Formula  Space group  Method  Result
BeZnO₂  Pna2₁, orthorhombic  r2SCAN  compression modulus 183 GPa
V₂H  P4₂/mnm, tetragonal  Meep, on r²SCAN  polarization extinction ratio (PER) of the wire grid at 365 nm 39.3 dB; wire-grid polarizer transmittance at 365 nm 67 %